DFT results

compound	symmetry	case	functional	remark	result
C_Si near the interface of 4H-SiC(112̄0) capped with nitrided SiO₂	-	3.7 Å past interface 1 into 4H-SiC, position bonded to 4 carbon atoms	HISS	one site in one model; the same calculation in HSE06 missed its lab check	defect effective U parameter centered on charge state 0 2.98 eV; defect effective U parameter centered on charge state -1 0.45 eV
GaN	-	indium–vacancy defect pair (In_Ga–V_Ga), M_tot = 2 μ_B at q = -1, M_tot = 1 μ_B at q = -2, metastable state at q = -2	DD-r2SCAN	from an extrapolated curve; such barriers missed their lab check, and real ones can be far lower	E_b,n (classical, CC diagram, q = -1 before capture) 0.31 eV; ΔE_b for hole capture, q = -2 (classical, from potential energy curves along the configuration coordinate) 1.52 eV
single iridium adatom at an A-type step, with its square microfacet, on Pd(111)	-	-	transition-state theory on RPBE with PBEsol's prefactor	the same calculation in r2SCAN+rVV10 missed its lab check on barriers; the adatom is metastable, as it's lower once it enters or rearranges the surface; functionals disagree on its spin; the slab's magnetism may be an artefact	per-path rate constant for hopping along the foot of the step at 25 °C 9.5 s⁻¹; per-path rate constant for hopping along the foot of the step at 100 °C 2000 s⁻¹; per-path rate constant for hopping along the foot of the step at 250 °C 870000 s⁻¹; per-path rate constant for hopping along the foot of the step at 400 °C 2.5e+07 s⁻¹
m-ZrO₂	-	magnesium–nitrogen defect pair (Mg_Zr–N_O), charge +2, spin 1/2, on the O site with 3 Zr at a mean 2.09 Å, about C1 symmetry, nucleus: Zr with 7 O at 2.05 to 2.29 Å, 3.09 Å from the atom with the most spin	r2SCAN on HSE06 geometries	-	⁹¹Zr quadrupole coupling constant C_Q 16.2 MHz; spin density integrated over the atom's Voronoi cell 0.013 electrons
oxygen interstitial close to the amorphous HfO₂/amorphous InGaZn₄O₇ interface	-	depth of 0.5 Å in amorphous InGaZn₄O₇ from interface 1, 2 O neighbor(s) in charge state +2, 2 Hf and 1 Zn neighbor(s) in charge state -2	r2SCAN	one site in one model; the glass itself may hold the carrier; includes a wider rearrangement of the stack; the defect moves or rebonds away from this site; the same calculation in HSE06 missed its lab check	(0/-2) charge transition level above the VBM of amorphous InGaZn₄O₇ 0.97 eV
HfZrO4	Pc	Sc on Hf's site next to interstitial H, polar orthorhombic phase, Hf and Zr in alternate (001) planes, charge 0, atom: O with 1 H at 0.97 Å, 1 Sc at 2.17 Å, 1 Hf at 2.24 Å and 1 Zr at 2.31 Å, 1.0 Å from the defect	r2SCAN ΔSCF	such values missed their lab check	oxygen 1s core-electron binding energy minus its value at the same site in the defect-free lattice 2.12 eV; O 1s XPS chemical shift vs. the mean of all oxygen sites in the defect-free crystal 1.89 eV; initial-state contribution to the O 1s core-level shift relative to the same site in the perfect crystal 1.40 eV; screening contribution to the O 1s binding-energy shift with respect to the corresponding site in the pristine crystal 0.72 eV
H₃PO₄-mediated scission of the B–N bond in B(NH₂)(OH)–NHB(NH₂)₂ in water (boron nitride cluster model)	-	3 additional explicit H₂O, etchant at 1 mol L⁻¹, associative reaction path	ωB97M-V/SMD//B3LYP-D4	this method missed its lab check	electronic energy of the post-reaction complex with respect to the separated reactants -139.8 kJ mol⁻¹
abstraction WBr₅(g) + SiCl₃(g) → WBr₄(g) + SiBrCl₃(g)	-	-	ωB97X-D3(BJ)	-	Δ_rS(298 K, 1 bar) -14.4 J/(mol K); zero-point vibrational energy contribution to the heat of reaction 1.6 kJ mol⁻¹
NbAl3	I4/mmm	D022 structure, in shear on (001) along [110], other stresses relaxed	r2SCAN	past the first instability in r2SCAN	τ_true(γ = 21%) 18.3 GPa; τ_true(γ = 24.5%) 18.8 GPa; τ_true(γ = 28%) 18.4 GPa
amorphous In-Ga oxide (In:Ga = 2:1)	-	In atom (bonded to 4 O and 1 H; to 5 O without the defect; 1.90 Å from the defect) at interstitial H (charge -1; as H on metal; nearest metals Ga at 1.7 Å, In at 1.9 Å, In at 2.9 Å, In at 3.2 Å and Ga at 3.6 Å)	r2SCAN	such values missed their lab check, which had only other elements; a learned potential made the glass; usually not the lowest form at this charge	indium-115 quadrupolar coupling C_Q 269 MHz; quadrupolar asymmetry 0.44
adsorbed antimony cluster of 3 atoms on clean TaC(100)	-	most stable isomer lying flat on the surface	r2SCAN+rVV10	-	shortest Sb-Sb bond length in the cluster 3.47 angstrom; nearest-neighbor distance to a surface C atom 2.16 angstrom; Bader net charge on the supported cluster (positive = electron-deficient) -0.01 e; Hirshfeld net spin population N↑ − N↓ of the cluster 0.0 μB; energy to detach the cluster from the support with its shape held frozen (positive if bound) 7.70 eV
the reaction CH3NC(CH3)NCH2* → CH3CNCH3* + CH2N* on Al-terminated Ni2Al3(10-11)	-	-	r2SCAN+rVV10//rev-vdW-DF2	the same calculation in rev-vdW-DF2 missed its lab check; a much lower path may exist	intrinsic activation energy of the surface step, from the adsorbed reactant 1.47 eV; E_a,app (from the gas-phase reactant) -2.87 eV
Mo₂C	Pbcn, no. 60	Bᵢ diffusion, B at the maximum of the energy profile for [001] diffusion, neighboring 6 Mo	r2SCAN	rough, from a coarse k-mesh	V_rel 8.7 Å³
the reaction ZrCpCl3(g) + 7/6 Si3H8(g) → ZrSi2(s) + CpH(g) + 3/2 SiCl2(g) + 25/6 H2(g)	-	-	RPBE//rev-vdW-DF2	this method missed its lab check, putting depositions too far uphill	electronic reaction energy ΔE_r 3.03 eV; free energy change of the reaction at 200 °C, 1 bar of each gas 0.41 eV; free energy change of the reaction at 300 °C, 1 bar of each gas -0.08 eV; free energy change of the reaction at 400 °C, 1 bar of each gas -0.58 eV
Ge(001)-(2×1) with no spectator adsorbates around the reaction site	-	reaction SbH* → Sb* + H* (decomposition of an adsorbed fragment; the group's H moves to a surface Ge atom that is three or more bonds from its site) bridging neighbouring atoms of two dimers in one row (Ge and Ge), surface supercell of 2.56 nm²	r2SCAN+rVV10	not checked against measurements	Δ_rE -0.40 eV
hydroxylated monoclinic HfO2(001), with 7.6 bridging OH per nm²	-	band of the bend of OH bonded to two Hf (the 2nd highest in wavenumber of 4 such; one mode per cell) at the reacting site after the step O-H* + HfCl4 → O-HfCl3* + HCl, 1.1 nm² cell	PBEsol	such values missed their lab check in r2SCAN+rVV10; the product may have lower forms	ν̃_harm 1042 cm^-1